Relaxed structures from a DFT study of Ir on Al's site in Al8SbAs7 (F-43m)

They can include metastable forms and reference structures, such as a clean host or a free molecule. Learned potentials proposed many of the starting structures, and made any amorphous part.

A periodic cell (Al31As28IrSb4, charge +2), relaxed in DD-RSH-CAM:
64
Lattice="0 11.485 0 -11.485 0 0 0 0 11.485" pbc="T T T"
Sb -11.422 0.077 0.033
As -2.895 2.876 -0.001
As -8.622 8.604 -0.001
As -8.695 2.804 0.061
Al -4.324 1.433 1.425
Al -1.466 4.342 1.37
Al -10.066 7.175 1.424
Al -7.157 10.033 1.37
Ir -10.002 1.497 1.549
Al -7.256 4.243 1.53
Al -4.264 7.234 1.462
Al -1.503 9.995 1.526
As -8.629 0.04 2.836
As -11.458 2.869 2.836
As -2.884 0.018 2.858
As -5.723 2.887 2.86
As -2.878 5.743 2.866
As -8.612 5.777 2.86
As -11.48 8.614 2.858
As -5.756 8.621 2.865
Al -7.23 1.567 4.245
Al -9.931 4.269 4.245
Al -1.509 7.25 4.236
Al -4.25 9.99 4.236
Al -1.463 1.402 4.321
Al -4.317 4.325 4.311
Al -7.174 7.182 4.312
Al -10.097 10.036 4.321
As -0.008 0.006 5.734
As -2.878 2.879 5.724
As -5.749 5.749 5.739
Sb -0.021 5.74 5.719
As -8.62 8.621 5.723
As -2.881 8.618 5.741
Sb -5.759 11.478 5.719
As -8.617 2.882 5.761
Al -10.066 1.433 7.156
Al -4.267 1.512 7.233
Al -7.175 4.324 7.178
Al -1.515 4.261 7.226
Al -9.987 7.231 7.233
Al -4.321 7.178 7.165
Al -7.238 9.984 7.225
Al -1.442 10.057 7.157
As -8.617 0.017 8.583
As -11.482 2.882 8.583
As -5.774 2.875 8.622
As -8.624 5.725 8.622
As -2.882 5.759 8.606
As -5.74 8.617 8.606
As -0.021 8.633 8.615
As -2.866 11.477 8.615
Al -7.18 1.388 10.04
Al -1.515 1.565 9.959
Al -10.111 4.318 10.04
Al -4.267 4.259 9.975
Al -7.24 7.232 9.975
Al -1.448 7.182 10.044
Al -9.934 9.984 9.959
Al -4.316 10.051 10.044
As -5.739 0.004 11.473
Sb -5.777 5.722 11.472
As -0.01 5.76 11.473
As -2.86 8.639 11.471

A periodic cell (Al31As28IrSb4), relaxed in DD-RSH-CAM:
64
Lattice="0 11.485 0 -11.485 0 0 0 0 11.485" pbc="T T T"
As -5.778 0.006 0.006
As -2.884 2.862 0.012
As -11.482 5.717 0.001
As -8.624 8.602 0.012
As -2.833 8.656 0.007
Sb -11.357 0.129 0.132
Al -4.33 1.418 1.437
Al -7.253 4.238 1.446
Al -1.386 4.235 1.435
Al -10.069 7.158 1.437
Al -7.253 10.095 1.442
Ir -9.819 1.637 1.459
Al -4.233 7.252 1.481
Al -1.45 10.035 1.521
As -8.817 0.021 2.887
As -11.438 2.676 2.861
As -5.773 2.86 2.853
As -8.623 5.721 2.854
As -2.867 5.7 2.854
As -5.781 8.619 2.857
As -0.013 8.588 2.886
As -2.895 11.476 2.884
Al -7.302 1.496 4.221
Al -9.983 4.187 4.218
Al -1.52 7.208 4.248
Al -4.273 9.969 4.249
Al -1.456 1.386 4.345
Al -4.335 4.292 4.294
Al -7.189 7.152 4.297
Al -10.105 10.011 4.363
Sb -5.764 0.003 5.722
As -2.879 2.874 5.722
Sb -11.483 5.72 5.72
As -5.744 5.739 5.731
As -8.607 8.601 5.731
As -8.617 2.868 5.768
As -2.883 8.602 5.753
As -0.032 11.455 5.785
Al -10.067 1.42 7.174
Al -4.236 1.497 7.226
Al -1.509 4.248 7.226
Al -7.17 4.315 7.172
Al -9.991 7.25 7.226
Al -4.321 7.166 7.178
Al -7.236 9.98 7.231
Al -1.456 10.034 7.21
As -8.606 0.006 8.597
As -11.483 2.882 8.594
As -5.72 2.88 8.586
As -8.604 5.771 8.581
As -2.867 5.755 8.617
As -5.73 8.62 8.619
As -0.005 8.625 8.652
As -2.863 11.483 8.654
Al -7.152 1.439 10
Al -1.454 1.521 10.024
Al -4.246 4.251 9.989
Al -10.055 4.35 9.986
Al -7.235 7.242 9.99
Al -9.965 10.03 10.023
Al -1.434 7.167 10.079
Al -4.324 10.057 10.082
As -8.58 2.932 11.319
Sb -5.729 5.758 11.479

A periodic cell (Al31As28IrSb4, charge -1, net moment 1 μB), relaxed in DD-RSH-CAM:
64
Lattice="0 11.485 0 -11.485 0 0 0 0 11.485" pbc="T T T"
As -5.78 -0.001 0.009
As -2.892 2.878 0.014
As -0.015 5.726 0.005
Sb -5.74 5.753 0.001
As -8.616 8.599 0.011
As -2.843 8.655 0.007
Sb -11.358 0.124 0.145
Al -4.334 1.422 1.434
Al -7.273 4.229 1.445
Al -10.073 7.162 1.434
Ir -9.822 1.615 1.479
Al -1.422 4.271 1.466
Al -4.24 7.252 1.484
Al -1.454 10.039 1.516
Al -7.223 10.062 1.467
As -0.014 2.737 2.808
As -8.76 11.434 2.844
As -2.895 0.001 2.886
As -5.783 2.856 2.857
As -8.636 5.72 2.861
As -2.893 5.727 2.868
As -5.76 8.601 2.87
As -0.014 8.593 2.889
Al -7.319 1.453 4.196
Al -10.039 4.181 4.194
Al -1.447 1.44 4.312
Al -4.346 4.293 4.299
Al -7.196 7.15 4.301
Al -1.521 7.217 4.257
Al -10.069 10.02 4.338
Al -4.272 9.979 4.255
Sb -5.765 0.01 5.731
As -8.636 2.86 5.733
As -2.891 2.877 5.733
As -5.756 5.736 5.74
Sb -0.001 5.728 5.731
As -8.611 8.596 5.744
As -0.023 11.475 5.747
As -2.881 8.615 5.763
Al -10.072 1.423 7.17
Al -4.242 1.5 7.235
Al -1.513 4.25 7.231
Al -7.193 4.299 7.162
Al -4.325 7.17 7.18
Al -9.997 7.25 7.235
Al -7.243 9.985 7.236
Al -1.44 10.058 7.197
As -8.615 0.007 8.606
As -5.74 2.872 8.588
As -0.004 2.882 8.604
As -8.617 5.761 8.581
As -2.876 5.757 8.622
As -5.735 8.621 8.623
As -0.005 8.637 8.648
As -2.856 0.008 8.653
Al -7.176 1.451 10.031
Al -4.263 4.248 9.987
Al -10.053 4.342 10.015
Al -7.243 7.231 9.987
Al -9.981 10.036 10.044
Al -1.449 1.513 10.051
Al -1.436 7.178 10.075
Al -4.322 10.065 10.078
As -8.602 2.924 11.34

A periodic cell (Al31As28IrSb4, charge -2, net moment 2 μB), relaxed in DD-RSH-CAM:
64
Lattice="0 11.485 0 -11.485 0 0 0 0 11.485" pbc="T T T"
As -2.874 2.864 0.003
As -0.009 5.716 0.001
As -8.623 8.612 0.003
As -5.776 11.48 0.004
Sb -11.329 0.154 0.15
Sb -5.767 5.72 0.051
Al -4.321 1.42 1.43
Al -10.067 7.166 1.43
Ir -9.766 1.686 1.506
Al -7.328 4.161 1.477
Al -1.406 4.251 1.476
Al -4.242 7.242 1.479
Al -7.235 10.076 1.478
Al -1.432 10.054 1.452
As -11.47 2.771 2.847
As -5.767 2.845 2.866
As -8.641 5.723 2.867
As -2.878 5.731 2.864
As -5.752 8.607 2.865
As -0.011 8.611 2.867
As -8.713 11.476 2.871
As -2.872 11.478 2.866
Al -7.303 1.45 4.209
Al -10.036 4.185 4.208
Al -1.5 7.224 4.246
Al -4.26 9.99 4.246
Al -1.431 1.448 4.296
Al -4.334 4.293 4.29
Al -7.19 7.153 4.291
Al -10.045 10.041 4.309
Sb -5.742 0.015 5.743
As -8.624 2.863 5.742
As -2.885 2.875 5.725
Sb -11.473 5.743 5.742
As -5.753 5.732 5.735
As -8.608 8.597 5.731
As -2.878 8.609 5.749
As -0.016 11.472 5.738
Al -10.066 1.421 7.169
Al -4.227 1.501 7.238
Al -7.189 4.297 7.17
Al -1.51 4.25 7.224
Al -4.321 7.166 7.176
Al -9.987 7.258 7.238
Al -7.235 9.979 7.226
Al -1.438 10.052 7.186
As -5.729 2.87 8.591
As -0.02 2.866 8.599
As -2.883 5.745 8.624
As -8.614 5.761 8.587
As -5.741 8.605 8.625
As -0.008 8.627 8.636
As -8.622 11.468 8.601
As -2.859 11.481 8.639
Al -7.179 1.437 10.013
Al -4.271 4.249 10.012
Al -10.056 4.32 10.003
Al -7.237 7.216 10.012
Al -1.439 1.456 10.053
Al -1.435 7.168 10.067
Al -10.031 10.044 10.05
Al -4.322 10.055 10.069
As -8.572 2.933 11.301
As -2.852 8.636 11.481

A periodic cell (Al31As28IrSb4, charge +1, net moment 1 μB), relaxed in DD-RSH-CAM with forces of up to 0.13 eV/Å left:
64
Lattice="0 11.485 0 -11.485 0 0 0 0 11.485" pbc="T T T"
As -2.889 2.866 0.008
As -8.622 8.599 0.008
Sb -11.409 0.078 0.084
Al -4.327 1.422 1.431
Al -1.425 4.287 1.398
Al -10.066 7.161 1.431
Al -7.201 10.063 1.398
Ir -9.935 1.552 1.518
Al -7.256 4.232 1.483
Al -4.244 7.244 1.479
Al -1.489 9.999 1.529
As -8.718 0.016 2.868
As -2.891 0.002 2.872
As -11.471 2.77 2.867
As -5.744 2.874 2.854
As -8.614 5.745 2.854
As -2.868 5.715 2.861
As -5.772 8.62 2.861
As -0.001 8.597 2.872
Al -7.268 1.538 4.227
Al -9.949 4.22 4.227
Al -1.514 7.229 4.242
Al -4.259 9.974 4.242
Al -1.468 1.385 4.341
Al -4.323 4.305 4.303
Al -7.183 7.164 4.304
Al -10.103 10.02 4.341
Sb -5.764 -0.001 5.72
As -2.88 2.872 5.726
As -5.745 5.743 5.734
Sb -0.003 5.724 5.72
As -8.615 8.608 5.727
As -2.88 8.608 5.749
As -8.615 2.872 5.769
As -0.018 11.47 5.76
Al -10.066 1.423 7.168
Al -4.248 1.504 7.237
Al -1.511 4.246 7.231
Al -7.169 4.319 7.175
Al -9.984 7.24 7.237
Al -4.318 7.169 7.172
Al -7.242 9.977 7.232
Al -1.446 10.042 7.186
As -8.608 0.013 8.592
As -11.475 2.881 8.592
As -5.746 2.876 8.604
As -8.612 5.742 8.604
As -2.872 5.755 8.612
As -5.732 8.616 8.612
As -0.01 8.629 8.638
As -2.859 11.478 8.638
Al -7.166 1.422 10.022
Al -1.483 1.546 9.992
Al -10.065 4.322 10.022
Al -4.25 4.25 9.98
Al -7.237 7.238 9.98
Al -9.942 10.005 9.992
Al -1.438 7.171 10.062
Al -4.317 10.05 10.062
As -8.639 2.85 11.442
As -5.754 0.005 11.477
As -11.483 5.733 11.477
Sb -5.749 5.739 11.479
As -2.85 8.638 11.48

A periodic cell (Al31As28IrSb4, charge -4), relaxed in DD-RSH-CAM:
64
Lattice="0 11.485 0 -11.485 0 0 0 0 11.485" pbc="T T T"
As -0.014 5.713 0.001
As -2.837 8.648 0.028
As -5.773 11.472 0.001
Sb -5.923 5.563 0.184
Sb -11.133 0.352 0.34
Al -4.326 1.419 1.444
Al -10.066 7.16 1.443
Al -4.298 7.188 1.44
Al -1.362 10.123 1.44
Al -1.505 4.308 1.45
Al -7.177 9.98 1.45
Al -7.687 3.798 1.705
Ir -9.493 1.993 1.996
As -0.22 2.831 2.839
As -8.655 11.265 2.839
As -5.706 2.857 2.885
As -8.628 5.779 2.885
As -2.906 5.771 2.887
As -5.714 8.58 2.887
As -0.039 8.591 2.871
As -2.894 11.447 2.871
Al -7.669 1.697 3.83
Al -9.79 3.818 3.832
Al -1.493 1.431 4.309
Al -4.318 4.294 4.315
Al -7.191 7.168 4.315
Al -1.465 7.183 4.304
Al -10.055 9.992 4.309
Al -4.303 10.02 4.305
Sb -5.856 0.15 5.617
Sb -11.336 5.63 5.618
As -0.01 11.475 5.721
As -8.613 2.872 5.789
As -2.901 2.871 5.768
As -5.748 5.738 5.759
As -8.614 8.585 5.768
As -2.868 8.617 5.767
Al -10.058 1.427 7.167
Al -4.264 1.442 7.229
Al -7.191 4.294 7.196
Al -1.47 4.307 7.17
Al -10.043 7.222 7.23
Al -4.308 7.177 7.202
Al -7.178 10.016 7.17
Al -1.425 10.061 7.208
As -5.721 2.865 8.596
As -0.043 2.873 8.578
As -2.877 5.741 8.636
As -8.62 5.764 8.596
As -5.745 8.608 8.636
As -8.613 11.443 8.578
As -2.811 0.016 8.688
As -11.469 8.675 8.688
Al -7.189 1.426 9.993
Al -10.06 4.296 9.993
Al -4.333 4.29 10.043
Al -7.196 7.153 10.042
Al -1.359 1.472 10.138
Al -1.436 7.187 10.071
Al -4.298 10.05 10.071
Al -10.014 10.126 10.138
As -8.683 2.803 11.262
As -2.909 2.87 11.464
As -8.616 8.577 11.464

A periodic cell (Al31As28IrSb4, charge -3, net moment 1 μB), relaxed in DD-RSH-CAM:
64
Lattice="0 11.485 0 -11.485 0 0 0 0 11.485" pbc="T T T"
As -2.865 2.862 0.002
As -2.845 8.647 0.014
Sb -5.943 5.571 0.218
Sb -11.162 0.28 0.257
Al -4.307 1.414 1.433
Al -10.055 7.156 1.43
Al -4.271 7.172 1.43
Al -7.191 9.98 1.434
Al -1.373 10.106 1.423
Al -1.371 4.234 1.471
Ir -9.383 1.774 1.742
Al -7.69 3.775 1.707
As -11.342 2.834 2.852
As -5.691 2.847 2.872
As -8.662 5.733 2.902
As -2.856 5.714 2.852
As -5.696 8.59 2.869
As -0.041 8.582 2.854
As -8.661 11.212 2.927
As -2.848 11.479 2.861
Al -7.728 1.755 3.748
Al -1.377 1.471 4.245
Al -1.562 7.259 4.243
Al -10.096 4.312 4.311
Al -4.301 4.286 4.292
Al -7.172 7.151 4.277
Al -4.326 10.089 4.289
Al -10.097 9.946 4.352
Sb -5.902 0.207 5.593
As -2.867 2.849 5.709
As -8.66 2.913 5.735
As -5.732 5.729 5.73
As -8.586 8.576 5.746
As -0.013 11.469 5.73
Sb -0.082 5.834 5.824
As -2.923 8.658 5.751
Al -10.053 1.425 7.152
Al -4.254 1.433 7.193
Al -1.572 4.246 7.242
Al -7.167 4.276 7.158
Al -4.323 7.177 7.189
Al -7.16 10.03 7.152
Al -1.445 10.061 7.196
Al -9.974 7.287 7.277
As -5.697 2.861 8.588
As -0.05 2.859 8.564
As -8.59 5.753 8.565
As -5.753 8.607 8.623
As -8.609 11.445 8.562
As -2.83 0.008 8.669
As -2.927 5.741 8.667
As -0.001 8.668 8.672
Al -10.099 4.345 9.927
Al -7.183 1.419 9.972
Al -7.184 7.148 10.04
Al -1.38 1.45 10.106
Al -4.346 4.281 10.094
Al -1.448 7.183 10.067
Al -4.313 10.046 10.06
Al -10.016 10.094 10.087
As -8.641 2.925 11.163
As -8.617 8.575 11.448
As -0.007 5.723 11.469
As -5.779 11.476 11.482

A periodic cell (Al31As28IrSb4, net moment 2 μB), relaxed in DD-RSH-CAM:
64
Lattice="0 11.485 0 -11.485 0 0 0 0 11.485" pbc="T T T"
As -2.891 2.882 0.003
As -8.604 8.595 0.003
Sb -11.4 0.086 0.091
Al -4.323 1.425 1.427
Al -1.46 4.327 1.421
Al -10.061 7.163 1.427
Al -7.159 10.026 1.421
Al -7.265 4.221 1.466
Al -4.246 7.24 1.479
Al -1.474 10.012 1.518
Ir -9.953 1.533 1.583
As -0.062 2.841 2.831
As -8.646 11.424 2.831
As -2.886 0.004 2.875
As -5.751 2.867 2.855
As -8.619 5.735 2.855
As -2.889 5.744 2.874
As -11.482 8.6 2.875
As -5.742 8.598 2.874
Al -7.267 1.486 4.211
Al -10 4.219 4.211
Al -1.457 1.428 4.316
Al -4.329 4.302 4.305
Al -7.184 7.157 4.305
Al -1.504 7.232 4.252
Al -10.058 10.029 4.316
Al -4.254 9.982 4.252
Sb -5.752 0.002 5.732
As -8.625 2.861 5.729
As -2.886 2.875 5.739
As -5.748 5.738 5.739
Sb 0.001 5.734 5.732
As -8.612 8.6 5.739
As -0.003 11.484 5.728
As -2.868 8.618 5.758
Al -10.061 1.425 7.164
Al -4.25 1.5 7.244
Al -7.185 4.301 7.161
Al -1.504 4.251 7.231
Al -9.987 7.237 7.244
Al -4.315 7.171 7.172
Al -7.235 9.982 7.231
Al -1.424 10.062 7.176
As -8.604 0.011 8.599
As -2.845 0.003 8.637
As -11.475 2.882 8.599
As -5.755 2.871 8.604
As -8.615 5.731 8.604
As -2.87 5.757 8.614
As -11.483 8.641 8.637
As -5.729 8.616 8.614
Al -1.466 1.535 10.019
Al -4.262 4.253 9.978
Al -7.233 7.224 9.978
Al -9.951 10.02 10.019
Al -7.181 1.437 10.05
Al -10.049 4.305 10.05
Al -1.429 7.18 10.058
Al -4.306 10.057 10.058
As -8.661 2.825 11.468
Sb -5.75 5.737 11.482
As -0.004 5.737 11.477
As -2.848 8.639 11.482
As -5.749 11.483 11.477

A periodic cell (Al31As28IrSb4, charge -2), relaxed in DD-RSH-CAM:
64
Lattice="0 11.485 0 -11.485 0 0 0 0 11.485" pbc="T T T"
As -2.854 2.868 0.013
As -8.617 8.632 0.013
As -2.855 8.631 0.002
Sb -11.253 0.233 0.189
Sb -5.954 5.531 0.276
Al -4.307 1.435 1.443
Al -10.051 7.178 1.443
Al -4.297 7.189 1.415
Al -1.404 10.082 1.411
Ir -9.593 1.892 1.491
Al -1.345 4.234 1.454
Al -7.252 10.141 1.454
Al -7.782 3.704 1.77
As -2.833 5.739 2.841
As -5.746 8.653 2.841
As -2.844 0 2.853
As -8.692 0.166 2.907
As -11.32 2.793 2.906
As -5.736 2.838 2.899
As -8.647 5.749 2.898
As -0.001 8.641 2.853
Al -1.483 7.248 4.238
Al -4.237 10.002 4.238
Al -1.384 1.433 4.278
Al -7.216 1.485 4.311
Al -9.999 4.269 4.31
Al -4.31 4.321 4.267
Al -7.164 7.176 4.267
Al -10.052 10.102 4.279
As -2.853 2.884 5.673
As -5.731 5.754 5.724
As -8.601 8.633 5.673
As -2.873 8.612 5.749
As -8.587 2.898 5.794
Sb -0.023 5.784 5.802
Sb -5.701 11.462 5.803
As -0.009 11.477 5.76
Al -10.049 1.436 7.175
Al -4.173 1.52 7.231
Al -7.152 4.333 7.2
Al -1.557 4.26 7.238
Al -4.313 7.173 7.192
Al -9.965 7.313 7.231
Al -7.226 9.928 7.238
Al -1.436 10.049 7.197
As -5.667 2.899 8.585
As -0.051 2.867 8.569
As -8.587 5.818 8.585
As -8.619 11.435 8.569
As -2.84 0 8.654
As -2.918 5.739 8.666
As -5.747 8.567 8.666
As -0.001 8.646 8.653
Al -7.131 1.392 9.908
Al -10.094 4.355 9.908
Al -1.418 1.453 10.067
Al -4.334 4.307 10.122
Al -7.178 7.152 10.122
Al -1.441 7.173 10.065
Al -4.313 10.044 10.066
Al -10.033 10.068 10.067
As -8.499 2.987 11.056
As -5.757 0.019 11.471
As -11.466 5.729 11.471

A periodic cell (Al31As28IrSb4, charge -1, net moment 3 μB), relaxed in DD-RSH-CAM:
64
Lattice="0 11.485 0 -11.485 0 0 0 0 11.485" pbc="T T T"
Sb -5.75 5.737 0.013
Sb -11.428 0.058 0.056
Al -4.319 1.426 1.426
Al -1.436 4.298 1.441
Al -10.06 7.167 1.426
Al -7.188 10.05 1.441
Al -7.269 4.217 1.472
Al -4.249 7.237 1.485
Al -1.474 10.012 1.468
Ir -9.954 1.532 1.557
As -2.871 0.003 2.861
As -5.746 2.867 2.863
As -0.02 2.87 2.87
As -8.619 5.74 2.863
As -2.878 5.742 2.87
As -11.483 8.616 2.861
As -5.744 8.608 2.87
As -8.616 11.466 2.87
Al -7.257 1.481 4.228
Al -10.006 4.229 4.228
Al -1.491 7.235 4.244
Al -4.251 9.995 4.244
Al -1.435 1.445 4.297
Al -4.321 4.303 4.303
Al -7.183 7.165 4.303
Al -10.041 10.051 4.297
Sb -5.738 0.011 5.742
As -8.619 2.867 5.74
As -2.88 2.872 5.736
Sb -11.476 5.748 5.742
As -5.749 5.737 5.739
As -8.614 8.606 5.736
As -2.873 8.613 5.743
As -0.003 11.483 5.726
Al -10.06 1.426 7.168
Al -4.247 1.502 7.244
Al -1.495 4.249 7.228
Al -7.184 4.302 7.172
Al -9.984 7.239 7.244
Al -4.316 7.17 7.17
Al -7.237 9.991 7.228
Al -1.43 10.056 7.167
As -8.616 0.001 8.607
As -5.753 2.87 8.612
As -0.001 2.87 8.607
As -8.617 5.733 8.612
As -2.876 5.746 8.611
As -5.741 8.611 8.611
As -0.007 8.62 8.616
As -2.866 11.479 8.616
Al -1.473 1.478 10.011
Al -4.261 4.248 9.994
Al -7.238 7.225 9.994
Al -10.008 10.013 10.011
Al -7.198 1.444 10.058
Al -10.042 4.288 10.058
Al -1.433 7.17 10.053
Al -4.316 10.053 10.053
As -8.636 2.85 11.477
As -2.876 2.868 11.483
As -0.005 5.731 11.479
As -8.618 8.611 11.483
As -2.869 8.617 11.473
As -5.755 11.481 11.479

A periodic cell (Al31As28IrSb4, charge +1, atomic moments summing to 0.6 μB), relaxed in r2SCAN:
64
Lattice="0 11.485 0 -11.485 0 0 0 0 11.485" pbc="T T T"
As -2.884 2.857 0.004
As -11.472 5.71 0.001
As -8.619 8.593 0.005
As -2.84 8.625 0
Sb -11.411 0.069 0.082
Al -4.316 1.414 1.433
Al -1.437 4.285 1.411
Al -10.059 7.152 1.431
Al -7.187 10.056 1.391
Ir -9.959 1.563 1.523
Al -7.239 4.224 1.487
Al -4.247 7.238 1.476
Al -1.486 9.993 1.53
As -8.684 0.029 2.854
As -0.011 2.775 2.894
As -5.731 2.866 2.862
As -8.62 5.722 2.856
As -2.871 5.724 2.873
As -11.476 8.596 2.872
As -5.773 8.61 2.866
As -2.888 11.477 2.881
Al -7.25 1.532 4.236
Al -9.963 4.216 4.242
Al -1.501 7.231 4.247
Al -4.26 9.967 4.246
Al -4.318 4.3 4.315
Al -7.19 7.151 4.305
Al -10.089 10.034 4.327
Al -1.477 1.384 4.355
As -2.881 2.867 5.745
As -5.745 5.739 5.736
Sb -0.007 5.73 5.735
As -8.616 8.607 5.721
As -2.877 8.602 5.75
Sb -5.756 11.473 5.729
As -8.61 2.868 5.768
As -0.016 11.465 5.759
Al -10.059 1.414 7.164
Al -4.25 1.498 7.242
Al -1.502 4.242 7.24
Al -7.167 4.313 7.178
Al -9.972 7.233 7.24
Al -4.315 7.161 7.175
Al -7.239 9.967 7.228
Al -1.437 10.032 7.184
As -8.604 0.003 8.592
As -11.469 2.866 8.596
As -5.739 2.872 8.607
As -8.607 5.732 8.61
As -2.865 5.748 8.617
As -5.732 8.607 8.611
As -0.004 8.613 8.64
As -2.86 11.466 8.632
Al -7.151 1.41 10.016
Al -1.485 1.531 9.986
Al -4.249 4.249 9.985
Al -10.055 4.3 10.028
Al -7.231 7.226 9.983
Al -9.942 9.999 9.99
Al -1.427 7.154 10.072
Al -4.307 10.034 10.063
As -8.611 2.824 11.453
Sb -5.744 5.734 11.481
As -5.74 11.483 11.472
